{"compound": "tetragonal SrTe2", "space_group": "I4/mcm, no. 140", "system": "temperature: 300", "method": "Boltzmann equation in PET-MAD (on a structure that the potential relaxed and DFT didn't)", "average lattice thermal conductivity at 300 K from the Boltzmann transport equation with a machine-learned potential [W/m-K]": 2.00, "κph at 300 K along the most thermally conductive direction, from the BTE using a machine learning potential (MLP) [W/m-K]": 2.20, "smallest principal value of the MLIP-based BTE lattice thermal conductivity tensor at 300 K [W/m-K]": 1.80, "lattice thermal conductivity anisotropy ratio κ_max/κ_min at 300 K (BTE, machine-learned potential)": 1.19, "direction-averaged LTC in the isotopically pure limit at 300 K (MLP-based phonon BTE) [W/m-K]": 2.10, "mean relative phonon linewidth at 300 K (BTE, machine-learning potential) [%]": 2.1}
{"compound": "tetragonal Be2HfF8", "space_group": "I-4, no. 82", "system": "temperature: 300", "method": "Boltzmann equation in PET-MAD, on a structure that the potential relaxed and DFT didn't", "average lattice thermal conductivity at 300 K from the Boltzmann transport equation with a machine-learned potential [W/m-K]": 7.64, "κph at 300 K along the most thermally conductive direction, from the BTE using a machine learning potential (MLP) [W/m-K]": 8.53, "smallest principal value of the MLIP-based BTE lattice thermal conductivity tensor at 300 K [W/m-K]": 5.86, "lattice thermal conductivity anisotropy ratio κ_max/κ_min at 300 K (BTE, machine-learned potential)": 1.45, "direction-averaged LTC in the isotopically pure limit at 300 K (MLP-based phonon BTE) [W/m-K]": 7.65, "mean relative phonon linewidth at 300 K (BTE, machine-learning potential) [%]": 1.8}
{"compound": "hexagonal SrAl2GeO6", "space_group": "P63/m, no. 176", "system": "temperature: 300", "method": "Boltzmann equation in PET-MAD, on a structure that the potential relaxed and DFT didn't", "average lattice thermal conductivity at 300 K from the Boltzmann transport equation with a machine-learned potential [W/m-K]": 10.58, "κph at 300 K along the most thermally conductive direction, from the BTE using a machine learning potential (MLP) [W/m-K]": 12.81, "smallest principal value of the MLIP-based BTE lattice thermal conductivity tensor at 300 K [W/m-K]": 6.11, "lattice thermal conductivity anisotropy ratio κ_max/κ_min at 300 K (BTE, machine-learned potential)": 2.10, "direction-averaged LTC in the isotopically pure limit at 300 K (MLP-based phonon BTE) [W/m-K]": 10.89, "mean relative phonon linewidth at 300 K (BTE, machine-learning potential) [%]": 1.2}
{"compound": "trigonal LiCo2AuO4", "space_group": "P-3m1, no. 164", "system": "temperature: 300", "method": "Boltzmann equation in PET-MAD, on a structure that the potential relaxed and DFT didn't", "average lattice thermal conductivity at 300 K from the Boltzmann transport equation with a machine-learned potential [W/m-K]": 30.16, "κph at 300 K along the most thermally conductive direction, from the BTE using a machine learning potential (MLP) [W/m-K]": 42.92, "smallest principal value of the MLIP-based BTE lattice thermal conductivity tensor at 300 K [W/m-K]": 4.65, "lattice thermal conductivity anisotropy ratio κ_max/κ_min at 300 K (BTE, machine-learned potential)": 9.23, "direction-averaged LTC in the isotopically pure limit at 300 K (MLP-based phonon BTE) [W/m-K]": 30.49, "mean relative phonon linewidth at 300 K (BTE, machine-learning potential) [%]": 1.2}